cubic Fe7W (Im-3m), [110], [001] shear strain component = +2.25%; PW91; net magnetization: 1.74 Bohr magnetons per atom
tetragonal Mn2IrPd (P4/mmm); PET-OMat-S (machine-learned potential) (remark: not the ground state); cell volume per atom: 14.7 Å3/atom
cubic HfPtSi (F-43m); rev-vdW-DF2; E_form: -0.99 eV/atom
rhombohedral Sc2InGaO6 (R3); MACE-MPA-0 (machine-learned potential); cell volume per atom: 11.8 Å3/atom